Simulation summary

## Li$_{2}$Mg$_{2}$HfTeSe$_{4}$ (space group C2/m, No. 12)
DFT-r2SCAN results
ρ: 5.21 g/cc
cohesive energy per atom: 3.88 eV per atom

## ScTeI (space group Pmmn, No. 59)
r2SCAN+D4 results
electron effective mass: 1.07 m_e